Relaxed structures from a DFT study of interstitial N near the interface of amorphous Al2O3 on amorphous InGa3Zn2O8

They can include metastable forms and reference structures, such as a clean host or a free molecule. Learned potentials proposed many of the starting structures, and made any amorphous part.

A periodic cell (Al104Ga60In20NO316Zn40, charge -1), relaxed in HSE06:
541
Lattice="11 11 0 -11 11 0 0 0 25.3497" pbc="T T T"
Ga -2.689 14.668 0.093
Ga -2.604 3.956 0.215
O -3.119 9.358 0.21
O 7.881 9.365 0.195
O 0.306 9.904 0.261
In 2.522 14.89 0.321
O 0.263 20.897 0.282
In 2.693 4.022 0.432
O -1.98 16.381 0.585
O -5.381 7.193 0.689
O 5.632 7.292 0.729
Zn -3.459 11.3 0.677
Zn 7.526 11.298 0.709
Zn -7.423 11.735 0.651
Zn 3.601 11.71 0.67
Ga -1.397 9.091 0.908
Ga 5.535 16.238 0.923
Ga -1.428 20.089 0.931
Ga 3.577 7.327 0.992
Ga 3.439 18.332 0.965
O -2.043 5.511 1.133
Ga -5.043 16.366 1.14
O 3.674 16.462 1.07
O 3.902 5.487 1.166
In -0.003 6.196 1.228
O 1.559 7.689 1.161
O -5.183 14.207 1.194
O 5.789 14.193 1.173
In -0.019 17.209 1.199
O 1.517 18.734 1.17
O -1.984 2.872 1.581
Zn -0.009 2.887 1.611
O -1.989 13.807 1.567
N -3.084 16.413 1.593
O 0.346 0.979 1.74
O -7.72 10.171 1.738
O 0.371 12.031 1.705
O -8.071 13.352 1.663
O 2.979 13.351 1.654
Zn -0.085 13.921 1.655
O 3.27 10.187 1.77
Zn 1.459 9.636 1.871
Zn -9.562 9.75 1.881
O -2.006 10.542 2.12
O 8.947 10.537 2.162
O -4.699 11.37 2.19
O 6.253 11.393 2.191
O -1.119 7.804 2.309
O -1.143 18.766 2.325
O 0.706 4.506 2.372
O 0.641 15.551 2.366
Ga -4.953 13.115 2.605
Ga 6.03 13.141 2.613
O -7.072 7.832 2.725
O -5.039 5.517 2.765
Zn -2.688 6.42 2.756
O 3.897 7.897 2.805
Zn -2.642 14.987 3.026
O -5.145 16.642 3.045
O -3.754 8.002 3.089
Ga -0.691 11.41 3.076
Ga 10.26 11.411 3.121
Zn -2.716 17.625 3.076
Zn -2.277 3.667 3.267
Ga -5.393 7.299 3.29
O 7.179 8.134 3.357
Ga -7.156 9.917 3.445
Ga -8.206 13.047 3.449
Ga 2.793 13.061 3.43
Ga 5.544 7.399 3.505
Ga 3.78 9.931 3.497
In -3.711 10.011 3.453
O 0.365 9.844 3.552
In 7.203 10.133 3.555
O 0.352 20.859 3.583
O 0.919 6.759 3.92
O -3.706 13.547 3.894
O 7.282 13.464 3.925
O -6.368 13.562 3.851
O 4.633 13.566 3.854
Zn -6.377 15.579 3.905
Zn 4.745 15.604 3.901
O 0.951 17.775 3.923
Ga -0.315 8.109 3.955
Ga -0.288 19.111 3.966
Ga 1.207 4.852 4.104
O -8.154 11.386 4.13
Ga 1.218 15.867 4.09
O 2.799 11.421 4.158
O -1.015 1.86 4.282
O -2.319 5.24 4.295
Zn 2.761 7.19 4.345
O -0.929 12.733 4.341
Zn 2.813 18.162 4.277
O -5.589 9.769 4.37
O -2.246 16.296 4.442
O 5.323 9.843 4.471
O 1.74 14.013 4.55
O 1.735 2.979 4.583
O 3.024 5.246 4.735
O 3.085 16.241 4.667
O -8.051 8.946 4.992
O -2.464 10.697 4.961
O 8.599 10.722 4.993
O -5.877 7.229 5.122
O 2.847 8.989 5.066
Zn -9.417 10.355 5.106
Zn 1.492 10.423 5.107
Ga -2.686 12.582 5.13
Ga 8.285 12.561 5.229
O 4.97 7.31 5.281
O -1.007 8.051 5.625
Ga -5.557 13.5 5.565
Ga 5.436 13.48 5.567
O 5.884 15.278 5.617
O -0.984 19.063 5.639
O -5.128 15.285 5.678
O 0.477 4.712 5.845
Zn -0.299 13.912 5.827
O 0.513 15.716 5.847
Zn -0.309 2.911 5.87
Ga -6.396 8.863 5.939
Ga 4.463 8.93 6.054
O -4.369 12.216 6.071
O 6.603 12.183 6.108
In -3.21 4.994 6.196
In -3.197 15.968 6.249
Zn 4.796 5.85 6.445
Zn 4.784 16.885 6.406
O -2.265 2.879 6.514
In 2.407 3.899 6.536
O -2.248 13.869 6.487
In 2.414 14.885 6.522
Zn -0.287 6.373 6.581
Zn -0.298 17.351 6.584
In -1.895 9.627 6.691
In 9.084 9.595 6.724
O 0.496 10.331 6.703
O -6.994 13.463 6.74
O 0.582 21.32 6.701
O 4.019 13.466 6.754
O -6.476 10.457 6.96
O 4.486 10.496 7.078
O -3.923 9.211 7.224
O 7.072 9.22 7.285
Ga -4.705 10.86 7.302
Ga 6.274 10.853 7.379
O 0.943 2.489 7.46
O -1.845 5.751 7.466
O 1.286 7.102 7.491
O 0.956 13.47 7.454
O -1.842 16.773 7.521
O 1.288 18.081 7.494
O -4.71 6.034 7.647
O -6.788 8.06 7.749
O 3.609 16.113 7.733
O -4.724 17.052 7.699
O 3.588 5.113 7.772
Ga 0.814 8.792 7.78
Zn -9.491 11.624 7.759
Zn 1.485 11.59 7.809
Ga 0.839 19.778 7.785
O 4.143 8.113 7.89
O -2.147 11.282 8.099
O 8.874 11.294 8.102
Ga -6.566 12.942 8.443
In -2.967 13.226 8.448
O -0.926 8.875 8.486
Ga 4.432 12.946 8.463
In 8.036 13.235 8.505
O -0.901 19.884 8.493
Ga -7.138 9.796 8.637
Zn 2.833 6.723 8.716
O -4.887 12.171 8.667
O 6.119 12.192 8.708
Zn 2.857 17.727 8.687
In -4.829 7.854 8.759
In 6.136 7.859 8.814
Ga 3.827 9.835 8.777
O -8.957 9.53 8.905
O 1.967 9.643 8.884
O -7.851 11.745 8.877
Ga 5.434 15.862 8.94
O 3.141 11.792 8.966
Ga -5.566 15.853 8.968
O -3.891 4.013 9.061
O -3.895 14.992 9.051
Ga 0.362 2.747 9.231
Zn -2.235 5.142 9.231
Ga 0.352 13.759 9.21
Zn -2.234 16.122 9.26
O -1.354 3.237 9.55
O -1.373 14.225 9.525
O -5.553 9.699 9.637
O 0.258 0.888 9.723
O 5.459 9.725 9.704
O 0.224 11.91 9.741
O -6.521 14.307 9.662
O 4.482 14.332 9.658
Ga -1.422 10.946 9.796
Ga 9.599 10.955 9.804
O 1.595 14.968 9.847
O 1.59 3.962 9.87
Ga -1.523 7.926 9.929
Ga -1.531 18.933 9.926
O -6.154 6.325 9.962
O 4.856 6.303 10.008
O -3.244 7.341 9.978
O -3.253 18.369 10.011
O -0.974 6.246 10.39
Zn -9.066 11.047 10.355
Zn 1.882 11.103 10.414
O -0.983 17.258 10.411
Zn -4.72 11.244 10.54
O 2.048 6.933 10.63
Zn 6.312 11.263 10.581
O -2.801 12.004 10.581
O 8.221 12.029 10.581
O 2.085 17.933 10.63
Ga 3.072 3.356 10.841
Ga 3.073 14.367 10.832
O -1.21 9.486 11.005
O -1.211 20.49 11.007
In 0.697 5.406 11.207
In 0.718 16.431 11.166
O -8.026 9.801 11.347
O 2.956 9.807 11.319
O -8.551 12.749 11.521
O 2.449 12.783 11.569
In -1.838 2.604 11.697
Zn -3.151 6.312 11.74
In -1.864 13.579 11.665
Ga 4.466 6.351 11.805
Zn -3.133 17.317 11.755
Ga 4.451 17.372 11.766
Ga 2.196 8.276 11.904
Ga 2.201 19.283 11.912
O -0.041 14.554 11.99
O 3.568 15.676 12.047
O -0.022 3.554 12.079
O -2.811 4.449 12.149
O 3.566 4.662 12.061
O -5.669 12.011 12.07
O 5.332 12.023 12.087
O -2.795 15.444 12.158
O -4.912 6.902 12.424
O 6.1 6.88 12.459
Zn -7.314 11.148 12.532
Zn 3.699 11.137 12.527
O -0.696 1.06 12.828
Ga 1.083 1.524 12.804
Ga -1.138 9.097 12.855
O -0.678 12.101 12.853
Ga 1.104 12.547 12.862
Ga -1.133 20.104 12.859
O 3.509 7.475 12.982
O -2.488 7.836 12.972
O 0.639 8.33 13.01
O 3.505 18.464 12.983
O -2.482 18.84 12.988
O 0.637 19.319 13.008
O 0.661 5.65 13.309
O 0.63 16.642 13.287
Ga -4.795 12.837 13.418
Ga 6.204 12.85 13.434
O -9.015 11.05 13.522
O 2.009 11.067 13.539
Ga -4.243 8.234 13.552
Ga 6.762 8.229 13.568
O -2.954 13.099 13.626
O 8.046 13.097 13.627
O -4.994 14.646 13.695
O 6.009 14.657 13.706
Al 0.065 15.053 13.701
Al -3.161 4.085 13.839
Al 0.155 4.061 13.846
O -4.411 10.027 13.797
O 6.575 10.02 13.802
Zn -6.867 15.116 13.784
Al -3.168 15.074 13.843
Zn 4.14 15.142 13.775
O 1.377 2.792 14.042
O 1.308 13.869 14.083
Al 0.728 7.065 14.291
Al 0.719 18.049 14.284
O -1.271 10.022 14.439
O 9.734 10.016 14.453
O -1.455 4.017 14.602
Ga -1.535 11.943 14.596
Ga 9.459 11.934 14.586
O -1.441 15.024 14.608
O -3.478 5.602 14.802
Al -7.234 7.492 14.828
Al 3.771 7.497 14.834
O -3.481 16.586 14.812
O 4.228 5.699 15.021
O 4.237 16.704 15.025
O -5.197 7.606 15.102
O 5.8 7.601 15.117
O -7.587 9.293 15.092
O 3.422 9.297 15.107
O -5.456 12.346 15.127
O 5.537 12.347 15.135
Al -8.952 10.462 15.155
Al 2.064 10.473 15.176
O 2.123 6.806 15.276
O -0.641 7.282 15.343
Al -4.489 10.832 15.332
Al 6.497 10.827 15.336
O 2.117 17.78 15.262
O -0.643 18.268 15.341
O 3.333 3.424 15.516
O 3.333 14.431 15.507
Al -5.092 5.786 15.634
Al -5.1 16.782 15.64
Al -2.202 6.489 15.741
Al -2.204 17.483 15.747
Al 1.51 2.507 15.817
O -0.425 1.904 15.877
O 0.862 4.292 15.879
Al 2.564 5.124 15.857
Al -1.013 8.997 15.945
O -2.898 11.368 15.92
O 8.088 11.37 15.915
O -0.422 12.905 15.893
Al 1.489 13.521 15.855
Al 2.59 16.127 15.886
O 0.716 9.659 16.037
O -8.672 11.95 16.045
O 2.337 11.974 16.045
Al -1.005 19.981 15.954
O 0.726 20.632 16.039
O -2.692 8.214 16.094
O 0.897 15.283 16.122
O -2.69 19.207 16.103
Al -6.163 13.689 16.171
Al 4.833 13.695 16.174
Al -1.138 3.557 16.383
Al -1.112 14.565 16.401
O -5.212 9.792 16.527
O 5.787 9.783 16.538
O -5.135 15.118 16.494
O 5.869 15.121 16.489
Al -4.36 8.205 16.744
Al -6.877 9.351 16.736
Al 6.646 8.202 16.761
Al 4.123 9.34 16.761
O -1.944 5.175 16.934
O -2.827 13.865 16.946
O -1.938 16.174 16.94
O -2.831 2.863 16.966
O -6.888 7.64 17.001
O 4.104 7.627 17.015
O -4.241 6.366 17.18
O -4.237 17.36 17.183
Al -3.609 4.414 17.366
Al -3.603 15.41 17.361
Al -2.938 12.209 17.486
Al 8.051 12.199 17.484
O 2.657 5.289 17.602
O -8.044 10.189 17.623
O 2.945 10.2 17.616
O 2.725 16.316 17.622
O -6.607 12.925 17.653
O 4.41 12.939 17.667
O 1.636 2.564 17.764
Al 1.201 9.623 17.771
O 1.644 13.532 17.808
Al 1.215 20.608 17.772
Al -8.233 12.015 17.907
Al 2.78 12.026 17.918
Al 2.929 6.961 18.139
O -0.721 9.12 18.104
O -0.713 20.103 18.098
O -0.576 3.472 18.192
O 1.483 7.956 18.218
O -0.597 14.46 18.219
Al 1.277 15.35 18.229
Al 2.967 17.982 18.161
Al 1.273 4.332 18.327
O -4.365 11.604 18.328
O 6.638 11.591 18.343
O 1.5 18.953 18.261
Al 0.026 1.801 18.522
O -4.053 8.523 18.468
O 6.941 8.511 18.488
O -1.53 11.823 18.481
O 9.471 11.815 18.463
O 0.215 5.734 18.575
O -10.009 11.205 18.57
O 0.985 11.201 18.594
Al 0.031 12.808 18.556
O 0.217 16.735 18.569
Al -3.649 6.827 18.938
Al -0.155 7.437 18.948
Al -3.653 17.808 18.948
Al -1.435 5.061 18.951
Al -1.422 16.052 18.954
Al -0.148 18.423 18.979
O -3.384 4.773 19.084
O -1.904 6.863 19.08
O -3.389 15.757 19.083
O -1.908 17.85 19.102
Al -5.779 12.526 19.195
Al 5.247 12.526 19.209
Al -1.435 10.261 19.343
Al 9.576 10.251 19.324
Al -4.531 10.034 19.394
Al 6.478 10.019 19.442
O -6.198 9.328 19.606
O 4.788 9.346 19.596
O -7.527 11.917 19.653
O 3.506 11.915 19.659
O 3.537 6.786 19.764
O 3.582 17.802 19.78
O 1.996 15.256 20.014
O 1.956 4.248 20.06
O -4.932 6.425 20.092
O 6.03 6.4 20.066
O -4.958 13.861 20.121
O 6.082 13.889 20.125
O 0.562 1.887 20.236
O -2.933 10.104 20.21
O 8.095 10.104 20.215
O 0.579 12.889 20.266
Al -9.903 11.142 20.466
Al 1.086 11.14 20.477
Al -4.78 15.652 20.495
Al 6.254 15.685 20.521
Al -5.987 7.828 20.622
Al 4.99 7.815 20.584
O -8.797 9.729 20.582
O 2.194 9.727 20.576
O -5.24 11.406 20.589
O 5.82 11.442 20.627
O -1.11 4.697 20.672
O 0.295 7.492 20.661
Al 3.87 10.444 20.662
Al -7.111 10.452 20.667
O -1.098 15.695 20.682
O 0.279 18.457 20.703
Al 3.028 5.483 20.812
O -0.46 10.321 20.776
Al 3.052 16.48 20.792
O -0.442 21.293 20.751
Al 1.377 3.031 21.231
Al 1.459 14.041 21.194
O 4.448 4.568 21.358
O 4.48 15.582 21.369
Al 0.145 5.831 21.526
Al 1.828 8.144 21.522
O -4.629 8.608 21.541
O 6.369 8.623 21.456
Al -4.347 12.715 21.477
Al 6.697 12.797 21.466
Al 1.84 19.135 21.528
Al 0.181 16.779 21.571
O -2.671 13.301 21.828
O 1.902 6.249 21.923
O -7.292 8.23 21.871
O 3.7 8.204 21.854
Al 7.737 9.547 21.864
Al -3.293 9.61 21.883
O 1.943 17.257 21.914
O -3.712 4.87 22.027
O 8.364 13.338 21.982
Al -2.087 15.105 22.032
O -3.714 15.862 21.965
Al -2.02 4.223 22.152
O -8.25 13.419 22.211
O 2.817 13.419 22.203
O -9.909 11.382 22.26
O 1.125 11.378 22.267
O 0.507 3.988 22.394
O 0.631 15.012 22.367
O -6.997 10.935 22.482
O 4.015 10.915 22.465
Al -0.268 10.179 22.596
Al -6.791 14.334 22.603
Al 4.252 14.358 22.624
Al -0.277 21.139 22.569
O -1.121 6.064 22.74
O -1.807 9.082 22.722
O -1.796 19.98 22.688
O -3.826 11.144 22.78
O 7.223 11.076 22.823
O -5.313 13.399 22.801
O 5.735 13.418 22.828
O -1.049 16.923 22.876
O 0.924 8.816 23.031
Al -8.443 11.807 23.03
Al 2.592 11.817 23.021
O 0.922 19.815 23.033
Al -4.328 5.779 23.429
O -5.888 6.431 23.401
O 5.113 6.407 23.372
Al -2.325 12.542 23.425
Al -4.348 16.707 23.406
Al -1.653 7.493 23.537
Al -6.686 7.948 23.471
Al 4.312 7.913 23.455
Al 5.484 10.819 23.487
Al -5.524 10.863 23.516
Al 8.533 12.32 23.45
Al -1.657 18.403 23.56
O 10.02 11.417 23.841
O -1.641 14.462 23.751
O -1.657 3.827 23.94
O -0.926 11.506 23.853
O -3.324 7.122 24.018
Al 0.072 15.007 24.002
O -3.35 18.078 23.992
Al 0.121 3.939 24.076
O 5.512 9.143 24.055
O -5.508 9.18 24.116
O -6.924 14.447 24.352
O 4.134 14.473 24.378
O -8.019 8.047 24.626
O 3.014 8.033 24.641
O -4.299 15.406 24.634
O -8.86 11.534 24.683
O 2.18 11.589 24.679
Al 5.793 13.582 24.75
Al -5.254 13.665 24.736
O -4.29 4.593 24.814
Al 1.174 8.386 24.776
O -3.4 12.878 24.821
Al 1.141 19.407 24.778
O -5.816 11.903 24.911
O 5.192 11.851 24.888
O 7.602 12.888 24.853
O 0.483 2.535 25.036
O 1.023 5.099 25.04
O -0.628 7.705 24.976
Al -4.335 8.2 25.035
Al 6.678 8.198 25.009
O 0.596 13.646 25.039
O 0.961 16.172 24.981
O -0.652 18.721 24.991
Al 0.424 0.735 25.201
Al 0.474 11.786 25.208
